Computed values

1. arsenic impurity on the Si site at a rough Si(001)/SiO₂ interface, 1.69 × 10¹⁴ atoms per square centimeter: r²SCAN (remark: another sort of site lies lower; a nearly equal site gives another shift; energies inside the oxide are probably several eV too high; an idealized interface; this method failed its lab check) energy with respect to the main interfacial site when replacing Si in the silicon interior 0.01 eV, relative energy ΔE (Si site, Si atomic layer 6, main interface site = 0) 0.04 eV, E_rel (substitutional, Si atomic layer 3, main interface site = 0) 0.00 eV, energy of the substitutional solute in the first atomic layer on the Si side, relative to the primary interface site 1.41 eV, E(Si site, 2nd atomic layer of Si) − E(main interface site) 0.02 eV, energy of the dopant on an interfacial O site with respect to the main interface site -0.26 eV
2. Zn substituting for Ge or Si at the Ge/Si(110) heterointerface, 1.59 × 10¹⁴ atoms per square centimeter: HSE06 energy with respect to the main interfacial site when replacing Si in the silicon interior 0.92 eV, E(Ge site, 2nd atomic layer of Ge) − E(main interface site) 0.00 eV, energy with respect to the main interfacial site when replacing Ge in the germanium interior -0.10 eV
3. interfacial Pt_Ni in NiSi(001)/Si(001), 1.12 × 10¹⁴ atoms per square centimeter: HSE06 (remark: the contact is strongly strained; an idealized interface; the same calculation in r2SCAN failed its lab check) energy with respect to the main interfacial site when replacing nickel in the first atomic layer of NiSi 0.07 eV, energy of the substitutional solute in the first atomic layer on the Si side, relative to the primary interface site 0.11 eV, ΔE vs. main interface site (Ni site, NiSi atomic layer 4) 0.00 eV, E_rel (Ni site, NiSi interior, main interface site = 0) 0.28 eV
4. interstitial oxygen at the interface of germanium grown on (001)-oriented Si₀.₂₅Ge₀.₇₅, 1.59 × 10¹⁴ atoms per square centimeter: r²SCAN (remark: the alloy is an ordered stand-in) interstitial energy in the Si₀.₂₅Ge₀.₇₅ interior with respect to the main interface site -0.02 eV, energy at an interstitial site in the interface with respect to the main interfacial site 0.00 eV, energy of an interstitial in bulk Ge relative to the main interface site 1.79 eV
5. TiN(001)/InP(001) interface with Ga substituted for In, 1.43 × 10¹⁴ atoms per square centimeter: r²SCAN (remark: an idealized interface; this method failed its lab check on Si and Ge) E_rel (In site, InP interior, main interface site = 0) 0.20 eV, energy at the In site in the sixth atomic layer of InP relative to the main interface site 0.20 eV, ΔE vs. main interface site (In site, InP atomic layer 4) 0.00 eV, ΔE (substituting for In in InP atomic layer 2, relative to the main interface site) 0.28 eV
6. interstitial sodium at an abrupt SiO₂/Si(110) interface, 1.59 × 10¹⁴ atoms per square centimeter: HSE06 (remark: energies inside the insulator are largely the cost of charging the slab; a lone dopant may differ; an idealized interface; this method failed its lab check) energy of an interstitial in bulk Si relative to the main interface site 2.46 eV, energy at an interstitial site in the interface with respect to the main interfacial site -0.01 eV, energy of the dopant on an interfacial O site with respect to the main interface site -0.04 eV
7. Al-doped type-B CoSi₂/Si(111) interface (Al on Si site), 1.95 × 10¹⁴ atoms per square centimeter: HSE06 (remark: the contact is strongly strained; an idealized interface; the same calculation in r2SCAN failed its lab check) energy with respect to the main interfacial site when replacing Si in the silicon interior 1.66 eV, E_rel (substitutional, Si atomic layer 3, main interface site = 0) 1.53 eV, energy with respect to the main interfacial site when replacing silicon in the first atomic layer of CoSi₂ 0.00 eV, E_rel (Si site, CoSi₂ interior, main interface site = 0) 0.53 eV
8. SiO₂/Si(001) abrupt interface with S substituted for Si, 1.69 × 10¹⁴ atoms per square centimeter: HSE06 (remark: another sort of site lies lower; energies inside the oxide are probably several eV too high; a lone dopant may differ; an idealized interface; this method failed its lab check) energy with respect to the main interfacial site when replacing Si in the silicon interior 1.16 eV, E(Si site, 2nd atomic layer of Si) − E(main interface site) 0.00 eV, energy of the dopant on an interfacial O site with respect to the main interface site -1.26 eV, E_rel (Si site, SiO₂ interior, main interface site = 0) 7.74 eV
9. Be-for-Al or Be-for-Ga substitution at the heterointerface of Al₀.₅Ga₀.₅As on (001)-oriented GaAs, 1.56 × 10¹⁴ atoms per square centimeter: r²SCAN E_rel (Ga site, GaAs interior, main interface site = 0) -0.03 eV, E(Ga site, 8th atomic layer of GaAs) − E(main interface site) -0.03 eV, ΔE vs. main interface site (Ga site, GaAs atomic layer 4) 0.00 eV, ΔE (substituting for Ga in GaAs atomic layer 2, relative to the main interface site) 0.04 eV, energy with respect to the main interfacial site when replacing gallium in the first atomic layer of Al₀.₅Ga₀.₅As 0.08 eV, energy with respect to the main interfacial site when replacing aluminum in the first atomic layer of Al₀.₅Ga₀.₅As 0.06 eV
10. Si₀.₇₅Ge₀.₂₅/Si(110) heterojunction with Ga on an interfacial Ge or Si site, 1.19 × 10¹⁴ atoms per square centimeter: r²SCAN (remark: the alloy is an ordered stand-in) energy with respect to the main interfacial site when replacing Si in the silicon interior 0.13 eV, relative energy when substituting for Si in the 5th Si atomic layer (main interface site = 0) 0.12 eV, E_rel (substitutional, Si atomic layer 3, main interface site = 0) 0.11 eV, energy of the substitutional solute in the first atomic layer on the Si side, relative to the primary interface site 0.04 eV, energy with respect to the main interfacial site when replacing silicon in the first atomic layer of Si₀.₇₅Ge₀.₂₅ 0.02 eV, ΔE (substituting for Ge in Si₀.₇₅Ge₀.₂₅ atomic layer 2, relative to the main interface site) 0.02 eV
11. C in place of Ge or Si at the interface of Ge on Si(001), 1.69×10¹⁴ per cm²: r²SCAN energy with respect to the main interfacial site when replacing Si in the silicon interior 0.03 eV, relative energy ΔE (Si site, Si atomic layer 6, main interface site = 0) 0.03 eV, E_rel (substitutional, Si atomic layer 3, main interface site = 0) 0.01 eV, E(Si site, 2nd atomic layer of Si) − E(main interface site) 0.00 eV, energy of the substitutional solute in the first atomic layer on the Si side, relative to the primary interface site 0.25 eV, energy of the substitutional solute in the first atomic layer on the Ge side, relative to the primary interface site 0.15 eV
12. Sb incorporated on the P sublattice at the In₀.₅Al₀.₅P-on-In₀.₅Ga₀.₅P(001) interface, 1.55 × 10¹⁴ atoms per square centimeter: HSE06 E_rel (P site, In₀.₅Ga₀.₅P interior, main interface site = 0) 0.00 eV, solute energy measured from the principal interface site (substitutional for P, third In₀.₅Ga₀.₅P atomic plane) 0.00 eV, energy with respect to the main interfacial site when replacing phosphorus in the first atomic layer of In₀.₅Ga₀.₅P 0.09 eV, E_rel (P site, In₀.₅Al₀.₅P interior, main interface site = 0) 0.17 eV
13. Ti_Ni at the NiGe(010)/Ge(001) interface, 1.55 × 10¹⁴ atoms per square centimeter: r²SCAN (remark: an idealized interface; this method failed its lab check) energy with respect to the main interfacial site when replacing Ge in the germanium interior 2.35 eV, ΔE (substituting for Ni in NiGe atomic layer 2, relative to the main interface site) 0.00 eV, solute energy measured from the principal interface site (substitutional for Ni, third NiGe atomic plane) 0.71 eV, E_rel (Ni site, NiGe interior, main interface site = 0) 0.85 eV, E_rel (Ge site, NiGe interior, main interface site = 0) 0.75 eV
14. C54-TiSi₂(311)/Si(111) interface with Al substituted for Si, 1.3 × 10¹⁴ atoms per square centimeter: HSE06 (remark: the contact is strongly strained; an idealized interface; the same calculation in r2SCAN failed its lab check) energy with respect to the main interfacial site when replacing Si in the silicon interior 1.55 eV, E_rel (substitutional, Si atomic layer 3, main interface site = 0) 0.77 eV, energy of the substitutional solute in the first atomic layer on the Si side, relative to the primary interface site 0.00 eV, substitutional impurity energy on the Si site in bulk C54-TiSi₂, relative to the main interface site 0.55 eV
15. Pt_W at the WSi₂(110)/Si(111) interface, 1.95 × 10¹⁴ atoms per square centimeter: HSE06 (remark: another sort of site lies lower; the contact is strongly strained; a lone dopant may differ; an idealized interface; the same calculation in r2SCAN failed its lab check) energy with respect to the main interfacial site when replacing silicon in the first atomic layer of WSi₂ -1.14 eV, ΔE (substituting for W in WSi₂ atomic layer 2, relative to the main interface site) 0.00 eV, E_rel (W site, WSi₂ interior, main interface site = 0) 1.88 eV
16. interstitial Cl at the NiSi(101)/Si(111) interface, 1.95 × 10¹⁴ atoms per square centimeter: HSE06 (remark: another sort of site lies lower; a lone dopant may differ; an idealized interface; the same calculation in r2SCAN failed its lab check) energy of an interstitial in bulk Si relative to the main interface site 2.28 eV, energy with respect to the main interfacial site when replacing silicon in the first atomic layer of NiSi -1.04 eV, energy at an interstitial site in the interface with respect to the main interfacial site 0.00 eV, interstitial energy in the NiSi interior with respect to the main interface site 4.64 eV
17. Te in place of As at the interface of TiN(001) on In0.5Ga0.5As(001), 1.44×10¹⁴ per cm²: r²SCAN (remark: an idealized interface; this method failed its lab check on Si and Ge) E_rel (As site, In₀.₅Ga₀.₅As interior, main interface site = 0) 1.14 eV, E(As site, 7th In₀.₅Ga₀.₅As atomic layer) − E(main interface site) 1.02 eV, solute energy measured from the principal interface site (substitutional for As, third In₀.₅Ga₀.₅As atomic plane) 0.79 eV, energy with respect to the main interfacial site when replacing arsenic in the first atomic layer of In₀.₅Ga₀.₅As 0.00 eV
18. Se in place of Si at the interface of TiSi(010) on Si(110), 1.59×10¹⁴ per cm²: HSE06 (remark: the contact is strongly strained; an idealized interface; the same calculation in r2SCAN failed its lab check) energy with respect to the main interfacial site when replacing Si in the silicon interior 2.55 eV, E_rel (substitutional, Si atomic layer 3, main interface site = 0) 1.81 eV, energy of the substitutional solute in the first atomic layer on the Si side, relative to the primary interface site 0.00 eV, E_rel (Si site, TiSi interior, main interface site = 0) 1.84 eV
19. interstitial O at the NiSi₂(110)/Si(110) interface, 1.59 × 10¹⁴ atoms per square centimeter: r²SCAN (remark: an idealized interface; this method failed its lab check) energy of an interstitial in bulk Si relative to the main interface site 0.04 eV, energy at an interstitial site in the interface with respect to the main interfacial site 0.00 eV, interstitial energy in the NiSi₂ interior with respect to the main interface site 1.62 eV
20. interfacial La_Co in CoSi₂(110)/Si(110), 1.59 × 10¹⁴ atoms per square centimeter: r²SCAN (remark: another sort of site lies lower; the contact is strongly strained; a lone dopant may differ; an idealized interface; this method failed its lab check) energy with respect to the main interfacial site when replacing Si in the silicon interior 1.73 eV, energy of the substitutional solute in the first atomic layer on the Si side, relative to the primary interface site -1.42 eV, energy of the dopant on an interfacial Co site with respect to the main interface site 0.00 eV, E_rel (Co site, CoSi₂ interior, main interface site = 0) 2.56 eV, E_rel (Si site, CoSi₂ interior, main interface site = 0) 2.49 eV
21. CoSi₂(001)/Si₀.₅Ge₀.₅(001) interface with Mo substituted for Co, 1.62 × 10¹⁴ atoms per square centimeter: r²SCAN (remark: the contact is strongly strained; a lone dopant may differ; an idealized interface; this method failed its lab check) solute energy measured from the principal interface site (substitutional for Co, third CoSi₂ atomic plane) 0.00 eV, E_rel (Co site, CoSi₂ interior, main interface site = 0) 0.10 eV
22. Si₀.₇₅Ge₀.₂₅/Si(001) heterojunction with Be on an interfacial Ge or Si site, 1.69 × 10¹⁴ atoms per square centimeter: r²SCAN (remark: the alloy is an ordered stand-in) ΔE (substituting for Si in Si₀.₇₅Ge₀.₂₅ atomic layer 2, relative to the main interface site) 0.00 eV, E_rel (Ge site, Si₀.₇₅Ge₀.₂₅ interior, main interface site = 0) 0.03 eV, E_rel (Si site, Si₀.₇₅Ge₀.₂₅ interior, main interface site = 0) -0.05 eV
23. P incorporated on the N sublattice at the Al₀.₂₅Ga₀.₇₅N-on-GaN(0001) interface, 2.85 × 10¹⁴ atoms per square centimeter: r²SCAN E_rel (N site, GaN interior, main interface site = 0) 0.02 eV, energy at the N site in the sixth atomic layer of GaN relative to the main interface site 0.02 eV, ΔE vs. main interface site (N site, GaN atomic layer 4) 0.00 eV, ΔE (substituting for N in GaN atomic layer 2, relative to the main interface site) 0.01 eV, energy with respect to the main interfacial site when replacing nitrogen in the first atomic layer of Al₀.₂₅Ga₀.₇₅N 0.10 eV, E_rel (N site, Al₀.₂₅Ga₀.₇₅N interior, main interface site = 0) 0.35 eV
24. ErAs(001)//GaAs(001) interface (As-terminated), Mg_Ga substitutional, 1.56 × 10¹⁴ atoms per square centimeter: r²SCAN (remark: an idealized interface; this method failed its lab check on Si and Ge) E_rel (Ga site, GaAs interior, main interface site = 0) 0.27 eV, energy at the Ga site in the sixth atomic layer of GaAs relative to the main interface site 0.26 eV, ΔE vs. main interface site (Ga site, GaAs atomic layer 4) 0.00 eV, ΔE (substituting for Ga in GaAs atomic layer 2, relative to the main interface site) 0.13 eV